Calculated properties

At the PBEsol on HSE06 geometries level, the S-Li pair (S_N–Li_Ga) in wurtzite gallium mononitride (#186) (charge +1, spin 1, about Cs symmetry, nucleus: Ga with 4 N at 1.93 to 1.94 Å, 1.94 Å from the atom with the most spin, mean of 4 alike) shows a nuclear quadrupole coupling constant (NQCC) of gallium-69 of 8.03 MHz and a spin density integrated over the atom's Voronoi cell of -0.002 electrons.
At the PBEsol on HSE06 geometries level, Mg on Ga's site next to N on O's site in beta-Ga2O3 (C2/m) (charge +3, spin 1/2, on the O site with 3 Ga at a mean 1.91 Å and the Ga site with 6 O at a mean 2.00 Å, about C1 symmetry, nucleus: Ga with 3 O at 1.78 to 1.81 Å and 1 N at 2.17 Å, 2.17 Å from the atom with the most spin) shows a nuclear quadrupole coupling constant (NQCC) of gallium-69 of 67.3 MHz and a spin density integrated over the atom's Voronoi cell of 0.004 electrons.